Simulation summary

r2SCAN+rVV10//rev-vdW-DF2 predicts that the AlCl3I* → AlCl3* + I* step on the Al-terminated γ-TiAl(110) slab (remark: the same calculation in rev-vdW-DF2 missed its lab check; the slab's lower magnetic state isn't used) has an activation energy from the adsorbed reactant of 0.75 eV.

r2SCAN+rVV10 predicts that the reaction [C4H9S]* + HfCl4 → Cl* + [C4H9S]HfCl3 at a full inhibitor layer of butanethiol (bound by BuSH + OH* → C4H9S* + H2O; 5.2 per nm²) on amorphous InGaZnO4 with 6.9 OH/nm² (1.16 nm² surface unit cell) (remark: not checked against measurements; from a constrained structure, not a true saddle; one patch of a glass that a learned potential made; the slab has a lower form) has an ETS relative to the separated reactants of -0.26 eV and an Ea from the adsorbed state of 0.26 eV.

DD-PBE0 on HSE06 geometries predicts that the (H(i) + H(i)) complex in β-trisilicon tetranitride in P63/m (charge -1, spin 1/2, about Cs symmetry, nucleus: N with 3 Si at 1.71 to 1.75 Å, 1.75 Å from the atom with the most spin, mean of 2 alike, the lower in isotropic coupling's size of 2 such) (remark: this charge is never the stable one) has an a_iso(¹⁴N) of 11.3 MHz, a ¹⁴N anisotropic hyperfine constant b (A∥ = a + 2b) of 1.19 MHz, a quadrupolar coupling constant CQ for nitrogen-14 of -2.35 MHz and a Voronoi spin population of the atom of 0.039 electrons.

PBEsol on r2SCAN+rVV10 geometries gives a T-phase (P42/nmc) HfO2 (110) film with 6 layers of metal ions and vacuum on both sides (indexing cell 3.6 × 3.6 × 5.2 Å, biaxial strain: +3%, adsorbates: none, symmetry: constrained) (remark: not checked against measurements; keeps its phase only while its symmetry is held) a surface energy σ (mean of both faces, relative to the equally strained crystal) of 2.10 J/m^2, a total energy minus that of the strain-free bulk P21/c structure of 813.5 meV per cation and an abs(E_vac(top face) − E_vac(bottom face)) of 0.00 eV.

r²SCAN predicts that an O atom (bonded to 2 In and 1 Zn; 3.42 Å from the defect) at interstitial H (charge -1; as a hydroxyl; nearest metals Zn at 2.4 Å, Ga at 2.9 Å, In at 2.9 Å, In at 2.9 Å and In at 3.0 Å) in amorphous indium gallium zinc oxide with an atomic ratio of In:Ga:Zn = 2:1:1 (remark: such values missed their lab check; a learned potential made the glass; it may ionize in a larger cell; metals trap two of the electrons, and in HSE06 such forms are almost never as stable as charge +1) has a ¹⁷O quadrupolar coupling constant C_Q of 2.33 MHz and an asymmetry ηQ of the quadrupole coupling tensor of 0.71.

BEEF-vdW on rescaled rev-vdW-DF2 geometries gives a single N-for-Rh substitution 2.3 Å under the mixed Al–Rh termination of RhAl(110) (nitrogen relaxes away from the ideal site) (remark: the same calculation in rev-vdW-DF2 missed its lab check on pure metals; metastable, as the impurity lies lower away from the site) a substitution energy E_sub with NH3 gas minus 3/2 H2 as the N reservoir and solid Rh as the Rh reservoir of 3.79 eV and an energy change on moving the impurity to this site from an equivalent site 4.3 Å below the surface of -0.44 eV.

a collision-limit estimate on PBE0-D3(BJ) gives the gas-phase reaction MoMe6 → MoMe5 + Me (remark: not checked against measurements) a log₁₀ of the upper-bound high-pressure-limit rate coefficient in s⁻¹ at 200 °C of 10.0, a log₁₀ of the upper-bound high-pressure-limit rate coefficient in s⁻¹ at 300 °C of 11.7 and a log₁₀ of the upper-bound high-pressure-limit rate coefficient in s⁻¹ at 400 °C of 12.9.

r2SCAN+rVV10 gives the etch step (*O)3SiF + HF(g) → (*O)2SiF2 + *OH (HF breaking the Si-O back bond) on amorphous SiO2 with an OH coverage of 4.1 nm⁻² (initial first coordination shell of one Si: F at 1.59 Å and O at 1.60, 1.63, 1.63 Å, in-plane cell area 1.45 nm²) (remark: one patch of a glass that a learned potential made; one site of one small amorphous model; the reference surface relaxed to a lower form; the surface is metastable, as it has a lower form) a r(Si-F) at the TS, bond formed of 1.89 Å, a r(O-H) at the TS, bond formed of 1.14 Å, a fluorine-hydrogen distance in the transition-state geometry, for the bond that breaks of 1.23 Å, a silicon-oxygen distance in the transition-state geometry, for the bond that breaks of 1.80 Å and a lower bound on ν‡, the imaginary frequency at the saddle point of 720 1/cm.

scalar-relativistic r2SCAN gives an isolated pair of neutral Cd and I atoms (lowest electronic state found, spin-unrestricted) a Nα − Nβ at R = 1.4 Å of 1, a Nα − Nβ at R = 1.5 Å of 1, a Nα − Nβ at R = 1.6 Å of 1, a Nα − Nβ at R = 1.8 Å of 1, a Nα − Nβ at R = 2 Å of 1 and a Nα − Nβ at R = 2.2 Å of 1.

r2SCAN-D4//ωB97X-D3(BJ) gives gaseous GeMe(vinyl) (name: methyl(vinyl)germanium) (remark: not checked against measurements) a vertical ionization potential of 8.14 eV, an adiabatic ionization energy of 7.69 eV, an electron affinity (vertical) of 0.80 eV, an adiabatic electron affinity Eea of 0.97 eV and a vertical electron detachment energy of the anion of 1.04 eV.

transition-state theory on RPBE with r2SCAN+rVV10's prefactor gives a single Al adatom at a B step (with a triangular microfacet) of Al(111) (remark: the same calculation in r2SCAN+rVV10 missed its lab check on barriers) an edge-diffusion jump rate per path along the base of the step at 25 °C of 1.2e+06 s⁻¹, an edge-diffusion jump rate per path along the base of the step at 100 °C of 2.5e+07 s⁻¹, an edge-diffusion jump rate per path along the base of the step at 250 °C of 7.8e+08 s⁻¹ and an edge-diffusion jump rate per path along the base of the step at 400 °C of 5.2e+09 s⁻¹.

r2SCAN with semicore states predicts that a Zn atom (bonded to 4 O at 1.92 to 2.04 Å) in amorphous indium gallium zinc oxide with an atomic ratio of In:Ga:Zn = 4:1:1 (no defects, quench #1) (remark: such values missed their lab check; a learned potential made the glass) has a ⁶⁷Zn quadrupole coupling C_Q (eQV_zz/h) of -18.0 MHz.